Crystal & Space group & Method & Computed band gap [eV] \\
\hline
Pa$_{2}$PuO$_{6}$ & P$\bar{3}$m1 & DFT (r2SCAN) & 0.00 \\
C$_{11}$H$_{11}$ClN$_{4}$O$_{2}$ & Cc & hybrid DFT (HSE06) & 4.09 \\
GaGeMoO6 & P42nm & hybrid DFT (HSE06) & 2.41 \\
La$_{2}$PdScO$_{6}$ & C2/m & hybrid DFT (HSE06) & 2.43 \\
La$_{12}$SnGe$_{5}$ & Immm & DFT (r2SCAN) & 0.00 \\
Hg$_{3}$SeS$_{2}$ & Cmc2$_{1}$ & hybrid DFT (HSE06) & 0.26 \\
Ag$_{2}$MnAuCl$_{6}$ & P1 & hybrid DFT (HSE06) & 0.09 \\
C$_{13}$H$_{16}$O$_{2}$ & P2$_{1}$ & hybrid DFT (HSE06) & 4.36 \\